Relaxed structures from a DFT study of an O vacancy near the interface of amorphous Al2O3 on monolayer MoS2

They can include metastable forms and reference structures, such as a clean host or a free molecule. Learned potentials proposed many of the starting structures, and made any amorphous part.

A periodic cell (Al60H8Mo16O93S32, charge +2), relaxed in r2SCAN+rVV10:
209
Lattice="12.6898 0 0 0 10.9897 0 0 0 19.6064" pbc="T T T"
S 0.292 7.186 1.434
S 0.263 1.706 1.526
S 3.475 1.695 1.457
S 6.638 1.693 1.452
S 9.805 1.694 1.464
S 1.865 4.438 1.478
S 5.049 4.44 1.453
S 8.22 4.44 1.452
S 11.397 4.439 1.453
S 3.478 7.178 1.451
S 6.634 7.187 1.462
S 9.798 7.195 1.451
S 1.906 9.924 1.473
S 5.061 9.93 1.461
S 8.218 9.933 1.457
S 11.365 9.938 1.463
Mo 1.886 0.782 3.014
Mo 5.056 0.775 3.015
Mo 8.217 0.775 3.015
Mo 11.381 0.769 3.034
Mo 0.284 3.544 3.048
Mo 3.466 3.526 3.019
Mo 6.636 3.523 3.013
Mo 9.808 3.534 3.016
Mo 1.881 6.279 3.006
Mo 5.053 6.264 3.021
Mo 8.22 6.269 3.011
Mo 11.394 6.278 2.997
Mo 0.274 9.013 2.994
Mo 3.486 9.001 3.017
Mo 6.642 9.017 3.024
Mo 9.801 9.022 3.022
S 1.869 9.909 4.519
S 0.292 1.693 4.587
S 3.474 1.688 4.559
S 6.636 1.693 4.574
S 9.797 1.702 4.572
S 5.053 4.432 4.578
S 8.219 4.441 4.574
S 1.883 4.464 4.579
S 11.382 4.475 4.564
S 0.29 7.191 4.558
S 3.466 7.178 4.579
S 6.641 7.182 4.58
S 9.809 7.187 4.564
S 5.055 9.936 4.579
S 8.221 9.938 4.583
S 11.396 9.926 4.575
H 1.959 10.681 6.408
H 8.452 7.026 6.731
H 9.036 1.657 6.989
H 3.105 2.509 7
O 2.227 0.104 7.247
O 2.195 2.8 7.236
O 11.401 3.502 7.313
O 4.779 2.022 7.684
O 11.598 6.563 7.687
O 8.607 6.965 7.689
O 10.786 9.129 7.655
O 12.371 0.674 7.807
O 9.445 1.597 7.859
O 3.819 4.732 8.015
O 1.082 8.873 8.008
Al 1.317 1.473 8.063
Al 11.201 2.013 8.122
Al 12.013 4.866 8.117
O 1.083 5.472 8.086
Al 10.269 7.614 8.241
Al 12.172 9.916 8.246
Al 0.514 7.172 8.299
Al 5.17 3.519 8.429
O 6.244 4.977 8.368
Al 2.169 4.131 8.487
O 5.759 7.401 8.513
O 4.42 9.98 8.492
Al 5.19 0.671 8.689
Al 7.267 6.351 8.699
Al 2.525 10.017 8.652
Al 4.706 6.003 8.783
O 6.868 1.035 9.097
O 0.598 2.844 9.124
Al 8.566 1.365 9.409
Al 5.504 8.871 9.431
O 2.356 0.961 9.506
O 11.575 4.852 9.845
O 10.934 1.949 9.901
O 10.118 7.279 9.939
O 0.206 7.342 10.011
O 12.141 9.927 10.011
O 2.694 3.704 10.124
O 9.419 0.034 10.189
O 5.264 3.302 10.196
O 6.923 9.388 10.296
O 3.925 6.125 10.383
O 7.657 6.31 10.39
O 2.243 9.679 10.386
O 4.874 0.601 10.48
Al 1.615 2.332 10.59
O 8.043 2.551 10.639
Al 11.775 3.313 10.701
Al 11.287 0.3 10.809
Al 11.539 6.406 10.797
Al 6.237 1.879 10.925
O 4.696 8.575 10.946
Al 0.656 8.834 10.96
Al 3.206 0.2 11.052
Al 4.044 4.384 11.127
Al 8.296 10.122 11.157
O 0.246 0.975 11.319
Al 8.994 7.218 11.429
Al 3.531 7.46 11.623
O 0.535 3.27 11.786
Al 6.902 5.643 11.848
Al 5.706 9.91 11.856
O 7.075 0.197 12.027
O 10.574 3.545 12.04
O 9.247 8.892 11.95
O 2.662 1.685 12.063
Al 8.859 3.117 12.078
O 10.281 6.239 12.134
O 1.852 7.795 12.071
O 12.602 5.7 12.246
O 5.378 4.952 12.261
O 12.167 8.448 12.356
O 4.035 10.419 12.479
O 10.744 10.872 12.498
O 2.932 4.388 12.611
O 5.885 2.285 12.668
O 7.752 4.32 12.697
O 7.803 6.814 12.818
Al 0.801 1.557 12.893
Al 1.048 4.424 13.081
Al 10.978 4.944 13.133
Al 0.544 7.138 13.146
O 8.851 1.793 13.209
Al 10.701 9.176 13.161
O 4.098 7.086 13.312
O 6.277 8.979 13.251
Al 3.276 2.698 13.619
O 1.479 0.034 13.742
Al 10.366 1.074 13.72
Al 7.117 1.251 13.681
Al 6.129 3.825 13.729
Al 3.214 10.791 13.93
Al 3.436 5.577 14.041
O 12.055 1.57 14.057
O 1.538 2.851 14.091
O 1.618 5.856 14.137
Al 8.158 5.739 14.178
Al 4.979 8.33 14.229
O 12.233 4.341 14.306
O 9.676 4.802 14.347
O 4.367 3.899 14.501
O 9.521 8.631 14.538
O 3.784 1.288 14.674
O 12.18 7.141 14.665
O 6.593 5.259 14.831
Al 7.55 9.125 14.825
O 11.757 9.739 14.825
O 6.996 10.891 14.841
O 6.923 2.625 14.854
O 3.707 9.44 14.952
Al 0.32 10.93 15.063
O 9.834 0.43 15.221
Al 12.627 2.826 15.389
O 6.088 8.225 15.566
Al 0.104 5.638 15.684
O 3.704 5.895 15.821
O 8.496 6.569 15.788
Al 10.148 7.15 15.831
Al 12.607 8.355 15.986
Al 9.953 4.353 16.078
O 1.198 9.616 16.144
Al 10.072 9.811 16.074
O 0.554 1.276 16.223
O 10.851 2.82 16.229
Al 4.441 4.345 16.304
Al 4.129 1.429 16.435
O 11.056 5.688 16.415
O 0.724 4.105 16.476
Al 2.923 9.505 16.536
O 8.299 9.625 16.483
Al 7.066 2.751 16.628
O 1.026 6.99 16.638
Al 7.111 0.018 16.696
Al 9.9 1.4 16.698
Al 7.126 5.504 16.651
O 3.387 2.995 16.822
O 8.379 4.13 16.817
O 10.983 8.376 16.782
O 5.783 1.315 16.909
O 5.943 4.085 17.074
Al 2.699 6.614 17.137
O 3.046 0.185 17.203
O 8.212 1.438 17.163
Al 5.62 8.075 17.26
O 3.684 8.139 17.368
O 10.626 0 17.486
Al 2.007 3.802 17.628
Al 1.393 0.776 17.667
O 6.356 6.636 17.74
O 5.995 9.79 17.737
H 11.41 10.845 18.057
O 2.724 5.253 18.187
H 5.494 10.223 18.439
O 1.537 2.344 18.55
O 0.344 10.793 18.622
H 0.583 9.991 19.088
H 0.969 2.351 19.345

A periodic cell (Al60H8Mo16O93S32, charge +2), relaxed in r2SCAN+rVV10:
209
Lattice="12.6898 0 0 0 10.9897 0 0 0 19.6064" pbc="T T T"
S 0.349 1.763 1.549
S 3.559 1.758 1.475
S 6.722 1.756 1.466
S 9.892 1.754 1.471
S 1.956 4.506 1.482
S 5.138 4.507 1.466
S 8.305 4.506 1.456
S 11.487 4.507 1.458
S 3.564 7.246 1.469
S 0.381 7.258 1.453
S 6.719 7.253 1.474
S 9.885 7.26 1.462
S 1.988 9.993 1.496
S 5.143 9.996 1.483
S 8.303 9.995 1.47
S 11.45 9.999 1.485
Mo 1.973 0.848 3.038
Mo 5.143 0.842 3.033
Mo 8.303 0.839 3.025
Mo 11.465 0.831 3.049
Mo 3.554 3.592 3.029
Mo 6.726 3.59 3.024
Mo 9.896 3.601 3.017
Mo 1.967 6.345 3.022
Mo 5.14 6.329 3.036
Mo 8.307 6.332 3.02
Mo 11.482 6.342 3.008
Mo 0.361 9.08 3.02
Mo 3.569 9.068 3.037
Mo 6.728 9.081 3.038
Mo 9.886 9.085 3.037
Mo 0.369 3.61 3.055
S 1.956 9.978 4.55
S 0.375 1.763 4.603
S 3.563 1.76 4.581
S 6.727 1.762 4.588
S 9.885 1.773 4.574
S 1.969 4.526 4.59
S 5.142 4.495 4.588
S 8.313 4.504 4.581
S 11.466 4.538 4.572
S 3.553 7.242 4.595
S 6.729 7.245 4.592
S 9.897 7.247 4.573
S 0.374 7.252 4.577
S 5.143 10 4.597
S 8.307 10.003 4.597
S 11.476 9.991 4.596
H 2.052 10.732 6.479
H 8.528 7.173 6.687
H 8.923 1.487 6.886
H 3.182 2.478 7.087
O 2.282 0.133 7.341
O 2.286 2.801 7.33
O 11.536 3.448 7.284
O 6.832 4.797 7.645
O 8.652 7.098 7.646
O 9.403 1.504 7.72
O 11.68 6.478 7.743
O 10.919 9.069 7.686
O 12.4 0.657 7.81
O 4.962 2.276 7.85
O 3.953 5.014 7.858
Al 11.142 1.951 7.988
Al 5.45 3.907 8.147
O 1.162 8.858 8.088
Al 1.313 1.496 8.15
Al 12.117 4.768 8.204
O 1.175 5.451 8.153
Al 10.336 7.557 8.231
Al 12.261 9.903 8.289
Al 2.427 4.249 8.386
Al 0.565 7.141 8.371
Al 7.324 6.198 8.493
O 5.759 7.278 8.588
O 4.511 10.069 8.591
Al 5.293 0.816 8.722
Al 2.584 10.008 8.724
Al 4.56 6.099 9.103
O 6.989 0.868 9.191
O 0.603 2.8 9.233
Al 8.722 1.349 9.39
Al 5.579 8.834 9.412
O 2.308 0.942 9.611
O 10.728 1.915 9.741
O 5.414 4.697 9.889
O 11.626 4.715 9.907
O 10.178 7.216 9.922
O 2.932 3.726 10.03
O 0.225 7.313 10.079
O 12.217 9.975 10.07
O 9.442 10.895 10.144
O 7.748 6.131 10.195
O 6.978 9.263 10.331
O 4.852 0.975 10.446
O 3.48 6.36 10.476
O 2.355 9.606 10.465
Al 1.776 2.506 10.592
O 8.069 2.432 10.677
Al 11.848 3.051 10.694
Al 11.152 0.241 10.81
Al 11.536 6.296 10.799
O 4.767 8.54 10.949
Al 0.581 8.816 11.039
Al 3.3 0.283 11.051
Al 6.486 1.504 11.059
Al 8.349 9.998 11.133
Al 3.957 4.682 11.175
Al 8.951 7.071 11.314
O 12.532 1.225 11.372
Al 6.814 5.449 11.569
Al 3.347 7.752 11.642
O 0.645 3.338 11.775
O 9.227 8.739 11.924
Al 5.802 9.676 11.944
O 7.098 0.049 12.037
O 2.623 1.7 12.069
Al 8.863 3.078 12.11
O 10.607 3.388 12.055
O 10.214 6.09 12.08
O 5.295 4.94 12.344
O 12.566 5.713 12.298
O 1.718 7.985 12.264
O 12.03 8.413 12.378
O 4.141 10.443 12.431
O 10.588 10.812 12.513
O 5.963 2.229 12.636
O 7.679 4.251 12.61
O 2.857 4.445 12.61
O 7.673 6.692 12.586
Al 0.733 1.618 12.867
Al 1.013 4.467 13.118
Al 10.933 4.845 13.104
Al 10.577 9.119 13.148
Al 0.435 7.162 13.216
O 8.8 1.768 13.263
O 4.01 7.17 13.254
O 6.313 8.857 13.376
O 1.452 0.048 13.664
Al 10.327 1.04 13.743
Al 3.209 2.731 13.671
Al 6.059 3.834 13.733
Al 7.102 1.266 13.786
Al 3.211 10.779 13.863
Al 3.423 5.626 13.995
Al 8.084 5.727 14.02
O 12.018 1.535 14.08
O 1.48 2.862 14.114
O 1.57 5.875 14.193
O 12.179 4.327 14.325
O 9.586 4.726 14.284
Al 4.951 8.236 14.315
O 4.275 3.93 14.534
O 3.767 1.274 14.626
O 9.457 8.666 14.556
O 12.095 7.148 14.723
O 6.559 5.273 14.775
O 6.833 2.642 14.888
Al 7.518 9.102 14.915
O 3.694 9.445 14.918
O 11.717 9.752 14.875
O 6.952 10.88 14.89
Al 0.306 10.932 15.024
O 9.785 0.435 15.259
Al 12.559 2.811 15.408
Al 0.024 5.632 15.711
O 3.783 6.069 15.71
O 8.445 6.586 15.656
O 6.04 8.25 15.667
Al 10.102 7.155 15.804
Al 9.86 4.344 16.03
Al 12.556 8.379 16.023
O 1.197 9.598 16.09
Al 10.046 9.824 16.106
O 0.535 1.265 16.219
O 10.789 2.825 16.232
Al 4.115 1.42 16.388
Al 4.272 4.448 16.435
O 10.963 5.67 16.396
O 0.639 4.101 16.514
Al 2.913 9.522 16.505
O 8.272 9.637 16.544
Al 7.059 5.528 16.574
Al 9.849 1.409 16.729
Al 6.983 2.784 16.658
O 0.977 6.974 16.68
Al 7.078 0.028 16.751
O 3.311 2.932 16.755
O 8.298 4.155 16.8
O 10.923 8.366 16.803
O 5.743 1.319 16.941
O 5.847 4.126 17.04
Al 2.696 6.663 17.017
O 3.036 0.182 17.177
O 8.16 1.471 17.19
Al 5.596 8.087 17.348
O 3.647 8.169 17.388
O 10.587 0.018 17.527
Al 1.969 3.74 17.572
Al 1.39 0.766 17.652
O 6.356 6.635 17.75
O 5.978 9.804 17.823
O 2.946 5.15 17.863
H 11.377 10.856 18.084
H 5.46 10.254 18.501
O 1.531 2.329 18.557
O 0.356 10.746 18.58
H 0.631 10.055 19.184
H 0.958 2.331 19.352

A periodic cell (Al60H8Mo16O93S32, charge +1, net moment 1 μB), relaxed in r2SCAN+rVV10:
209
Lattice="12.6898 0 0 0 10.9897 0 0 0 19.6064" pbc="T T T"
S 3.544 1.777 1.504
S 6.704 1.776 1.502
S 9.868 1.779 1.508
S 1.936 4.524 1.511
S 5.12 4.525 1.504
S 8.287 4.526 1.501
S 11.46 4.529 1.497
S 0.358 7.272 1.49
S 3.546 7.26 1.504
S 6.702 7.27 1.515
S 9.862 7.279 1.505
S 1.966 10.008 1.531
S 5.131 10.012 1.51
S 8.283 10.014 1.511
S 11.427 10.014 1.519
S 0.327 1.783 1.576
Mo 11.46 6.362 3.045
Mo 11.437 0.847 3.076
Mo 1.955 0.871 3.061
Mo 5.122 0.857 3.061
Mo 8.283 0.86 3.059
Mo 0.348 3.633 3.081
Mo 3.531 3.609 3.059
Mo 6.704 3.607 3.059
Mo 9.874 3.62 3.059
Mo 5.123 6.345 3.07
Mo 1.943 6.36 3.053
Mo 8.285 6.351 3.06
Mo 0.332 9.092 3.052
Mo 3.559 9.082 3.064
Mo 6.707 9.099 3.074
Mo 9.864 9.104 3.074
S 0.352 1.778 4.619
S 3.541 1.775 4.6
S 6.704 1.777 4.617
S 9.867 1.789 4.608
S 1.949 4.541 4.613
S 5.12 4.512 4.618
S 8.289 4.522 4.618
S 11.452 4.557 4.601
S 0.355 7.268 4.608
S 3.532 7.26 4.623
S 6.708 7.264 4.628
S 9.875 7.268 4.612
S 1.939 9.999 4.568
S 5.123 10.02 4.624
S 8.286 10.024 4.63
S 11.457 10.012 4.624
H 1.966 10.754 6.471
H 8.45 6.967 6.72
H 8.855 1.383 6.919
H 3.009 2.43 6.992
O 2.132 2.749 7.297
O 11.387 3.416 7.287
O 2.172 0.079 7.376
O 4.774 1.962 7.702
O 11.563 6.413 7.717
O 8.611 6.901 7.678
O 10.834 9.015 7.692
O 12.322 0.628 7.835
O 9.326 1.455 7.756
O 3.874 4.701 7.939
Al 11.058 1.912 7.997
O 1.083 8.761 7.985
O 1.077 5.419 8.075
Al 1.245 1.453 8.192
Al 12.022 4.713 8.186
Al 10.27 7.504 8.244
Al 0.453 7.085 8.277
Al 12.18 9.867 8.268
Al 5.197 3.458 8.422
Al 2.236 4.161 8.413
O 6.279 4.912 8.386
O 4.424 9.91 8.444
O 5.792 7.347 8.481
Al 2.542 9.803 8.566
Al 5.219 0.614 8.686
Al 7.293 6.292 8.704
Al 4.75 5.951 8.752
O 6.879 1.036 9.136
O 0.519 2.84 9.209
Al 8.624 1.373 9.428
Al 5.506 8.809 9.396
O 2.295 1.096 9.627
O 10.689 1.91 9.762
O 11.558 4.706 9.902
O 10.1 7.183 9.943
O 0.147 7.29 9.995
O 12.136 9.929 10.042
O 2.715 3.83 10.075
O 5.246 3.266 10.2
O 9.358 10.934 10.191
O 6.891 9.358 10.268
O 2.182 9.697 10.301
O 3.984 6.111 10.356
O 7.635 6.277 10.405
O 4.857 0.536 10.467
Al 1.698 2.509 10.606
O 8.036 2.538 10.656
Al 11.805 3.05 10.692
Al 11.12 0.232 10.794
Al 11.52 6.273 10.788
Al 6.251 1.843 10.921
O 4.639 8.579 10.882
Al 0.616 8.779 10.941
Al 3.144 0.223 10.997
Al 4.077 4.388 11.13
Al 8.234 10.058 11.174
O 12.54 1.214 11.331
Al 8.993 7.156 11.433
Al 3.524 7.442 11.582
O 0.592 3.32 11.81
Al 5.62 9.934 11.8
Al 6.896 5.618 11.873
O 9.225 8.833 11.94
O 7.033 0.184 12.003
O 1.838 7.775 12.014
O 2.595 1.693 12.065
Al 8.86 3.093 12.091
O 10.601 3.422 12.069
O 10.256 6.142 12.131
O 5.372 4.934 12.291
O 12.592 5.693 12.272
O 12.167 8.447 12.381
O 3.937 10.399 12.423
O 10.655 10.821 12.521
O 2.948 4.359 12.598
O 5.859 2.266 12.665
O 7.751 4.297 12.704
O 7.798 6.79 12.835
Al 0.718 1.616 12.858
Al 1.061 4.443 13.11
Al 10.98 4.861 13.127
Al 0.548 7.13 13.149
O 8.807 1.762 13.212
O 4.1 7.079 13.247
O 6.223 8.991 13.188
Al 10.675 9.139 13.172
Al 3.243 2.692 13.649
O 1.393 0.039 13.654
Al 10.329 1.059 13.722
Al 7.085 1.23 13.675
Al 6.082 3.795 13.769
Al 3.132 10.766 13.878
Al 3.492 5.556 14.009
O 12.014 1.564 14.081
O 1.508 2.85 14.118
O 1.66 5.86 14.123
Al 8.161 5.683 14.172
Al 4.958 8.321 14.188
O 12.235 4.342 14.338
O 9.673 4.735 14.35
O 4.321 3.887 14.548
O 9.498 8.591 14.539
O 3.745 1.239 14.634
O 12.215 7.135 14.684
O 6.591 5.229 14.818
Al 7.542 9.107 14.809
O 11.704 9.738 14.84
O 6.988 10.863 14.827
O 6.888 2.588 14.861
O 3.674 9.423 14.9
Al 0.281 10.928 15.025
O 9.805 0.434 15.237
Al 12.603 2.808 15.411
O 6.076 8.223 15.525
Al 0.063 5.625 15.714
O 3.792 5.996 15.73
O 8.478 6.517 15.79
Al 10.099 7.146 15.866
Al 12.596 8.342 15.999
O 1.199 9.581 16.04
Al 9.914 4.336 16.095
Al 10.07 9.81 16.07
O 0.544 1.247 16.22
O 10.83 2.814 16.265
Al 4.117 1.383 16.388
O 11.02 5.682 16.421
O 0.684 4.094 16.521
Al 4.295 4.405 16.475
Al 2.906 9.493 16.495
O 8.294 9.6 16.47
Al 7.011 2.722 16.634
Al 7.069 5.46 16.628
Al 9.872 1.392 16.72
O 1.024 6.949 16.679
Al 7.1 10.98 16.69
O 3.327 2.898 16.781
O 8.331 4.096 16.817
O 10.968 8.363 16.788
O 5.76 1.273 16.89
Al 2.734 6.623 17.032
O 5.877 4.057 17.058
O 3.033 0.151 17.172
O 8.18 1.416 17.173
Al 5.605 8.06 17.222
O 3.674 8.143 17.339
O 10.615 10.977 17.488
Al 1.991 3.716 17.61
Al 1.391 0.745 17.664
O 6.307 6.609 17.7
O 5.992 9.759 17.725
O 2.98 5.118 17.898
H 11.384 10.804 18.071
H 5.524 10.171 18.463
O 0.375 10.655 18.524
O 1.522 2.3 18.572
H 0.627 10.175 19.317
H 0.983 2.294 19.396

A periodic cell (Al60H8Mo16O93S32, charge +1, net moment 1 μB), relaxed in r2SCAN+rVV10:
209
Lattice="12.6898 0 0 0 10.9897 0 0 0 19.6064" pbc="T T T"
S 3.562 1.825 1.502
S 6.721 1.825 1.494
S 9.887 1.824 1.498
S 1.953 4.571 1.503
S 5.137 4.573 1.494
S 8.304 4.575 1.484
S 11.482 4.577 1.485
S 0.377 7.323 1.479
S 3.564 7.309 1.493
S 6.718 7.32 1.503
S 9.882 7.328 1.491
S 1.984 10.061 1.524
S 5.148 10.064 1.506
S 8.301 10.064 1.501
S 11.443 10.065 1.513
S 0.346 1.829 1.579
Mo 6.725 3.659 3.048
Mo 9.891 3.671 3.041
Mo 1.962 6.409 3.043
Mo 8.303 6.398 3.045
Mo 11.479 6.409 3.033
Mo 0.349 9.141 3.044
Mo 1.974 0.917 3.062
Mo 5.144 0.906 3.056
Mo 8.3 0.909 3.05
Mo 11.453 0.893 3.073
Mo 0.365 3.683 3.076
Mo 3.55 3.661 3.051
Mo 5.14 6.394 3.06
Mo 3.575 9.131 3.055
Mo 6.726 9.147 3.064
Mo 9.881 9.152 3.063
S 0.371 1.828 4.617
S 3.565 1.828 4.599
S 6.725 1.83 4.61
S 9.882 1.843 4.596
S 1.966 4.593 4.606
S 5.14 4.561 4.607
S 8.312 4.572 4.601
S 11.465 4.606 4.592
S 0.373 7.316 4.598
S 3.55 7.308 4.612
S 6.727 7.311 4.615
S 9.894 7.314 4.596
S 1.956 10.042 4.562
S 5.143 10.066 4.617
S 8.304 10.071 4.62
S 11.472 10.057 4.617
H 2.071 10.735 6.473
H 8.531 7.175 6.677
H 8.918 1.453 6.874
H 3.027 2.501 6.869
O 2.218 2.801 7.324
O 11.521 3.426 7.303
O 2.274 0.12 7.355
O 8.647 7.092 7.639
O 9.386 1.469 7.716
O 6.834 4.781 7.659
O 10.914 9.051 7.704
O 12.389 0.636 7.822
O 11.676 6.457 7.751
O 4.98 2.263 7.886
O 3.956 4.996 7.869
Al 11.122 1.922 7.976
Al 5.452 3.892 8.148
O 1.16 8.837 8.1
Al 1.298 1.474 8.159
Al 12.112 4.748 8.204
O 1.172 5.432 8.17
Al 10.33 7.535 8.227
Al 12.26 9.883 8.29
Al 2.43 4.233 8.381
Al 0.559 7.121 8.37
Al 7.325 6.191 8.482
O 5.756 7.264 8.589
O 4.505 10.046 8.594
Al 5.288 0.792 8.724
Al 2.581 9.983 8.722
Al 4.56 6.087 9.108
O 6.984 0.818 9.207
O 0.596 2.774 9.253
Al 8.713 1.315 9.386
Al 5.576 8.818 9.414
O 2.298 0.923 9.626
O 10.717 1.886 9.737
O 5.418 4.696 9.909
O 11.621 4.692 9.91
O 10.17 7.192 9.921
O 2.93 3.71 10.03
O 0.217 7.291 10.082
O 12.215 9.955 10.075
O 9.435 10.865 10.145
O 7.745 6.112 10.185
O 6.975 9.231 10.342
O 4.847 0.937 10.454
O 3.47 6.348 10.477
O 2.356 9.578 10.468
Al 1.779 2.49 10.598
O 8.061 2.401 10.672
Al 11.845 3.022 10.684
Al 11.141 0.218 10.808
Al 11.526 6.273 10.796
O 4.763 8.52 10.95
Al 0.569 8.792 11.041
Al 3.293 0.259 11.056
Al 6.481 1.47 11.058
Al 8.345 9.971 11.139
Al 3.944 4.671 11.179
Al 8.939 7.044 11.309
O 12.513 1.203 11.38
Al 6.792 5.417 11.545
Al 3.334 7.745 11.64
O 0.637 3.312 11.781
O 9.22 8.71 11.928
Al 5.796 9.649 11.949
O 7.093 0.02 12.045
O 10.599 3.364 12.049
O 2.622 1.683 12.075
Al 8.854 3.054 12.103
O 10.203 6.066 12.079
O 12.555 5.691 12.3
O 1.705 7.966 12.268
O 5.28 4.919 12.352
O 12.019 8.391 12.382
O 4.129 10.414 12.438
O 10.571 10.789 12.514
O 5.956 2.202 12.633
O 7.664 4.226 12.594
O 2.841 4.431 12.609
O 7.654 6.663 12.571
Al 0.719 1.6 12.869
Al 1.002 4.446 13.121
Al 10.922 4.818 13.101
Al 0.423 7.14 13.22
Al 10.568 9.098 13.155
O 8.79 1.748 13.261
O 3.996 7.156 13.254
O 6.302 8.83 13.383
O 1.441 0.03 13.659
Al 10.315 1.018 13.745
Al 3.196 2.707 13.677
Al 6.045 3.811 13.729
Al 7.093 1.243 13.788
Al 3.199 10.758 13.869
Al 3.414 5.607 13.994
Al 8.069 5.702 14.006
O 12.005 1.516 14.08
O 1.468 2.841 14.118
O 1.557 5.854 14.195
O 12.166 4.303 14.326
O 9.57 4.696 14.275
Al 4.936 8.217 14.323
O 4.259 3.908 14.534
O 3.754 1.253 14.631
O 9.441 8.645 14.556
O 12.082 7.126 14.725
O 6.547 5.25 14.766
O 6.822 2.621 14.884
Al 7.504 9.081 14.921
O 3.686 9.427 14.925
O 11.697 9.732 14.871
O 6.939 10.858 14.893
Al 0.298 10.9 15.023
O 9.769 0.416 15.26
Al 12.547 2.783 15.413
O 8.431 6.562 15.643
Al 0.009 5.606 15.716
O 3.77 6.052 15.708
O 6.024 8.24 15.677
Al 10.086 7.133 15.8
Al 9.842 4.318 16.024
Al 12.545 8.351 16.032
O 1.192 9.556 16.05
Al 10.035 9.804 16.106
O 0.522 1.233 16.219
O 10.773 2.801 16.23
Al 4.095 1.395 16.397
Al 4.246 4.428 16.445
O 10.945 5.645 16.389
O 0.626 4.075 16.518
Al 2.897 9.5 16.512
O 8.261 9.616 16.545
Al 7.041 5.5 16.565
Al 9.835 1.385 16.734
Al 6.965 2.758 16.657
O 0.96 6.944 16.684
Al 7.06 0.003 16.76
O 3.29 2.907 16.757
O 8.281 4.131 16.79
O 10.907 8.341 16.799
O 5.728 1.296 16.934
O 5.829 4.1 17.027
Al 2.682 6.642 17.02
O 3.01 0.162 17.173
O 8.145 1.447 17.188
O 3.631 8.145 17.386
Al 5.581 8.064 17.359
O 10.581 10.983 17.519
Al 1.951 3.712 17.589
Al 1.367 0.746 17.667
O 6.336 6.605 17.735
O 5.964 9.778 17.834
O 2.938 5.123 17.85
H 11.362 10.819 18.087
O 0.353 10.647 18.519
O 1.502 2.303 18.566
H 5.531 10.188 18.596
H 0.596 10.18 19.322
H 0.977 2.3 19.402
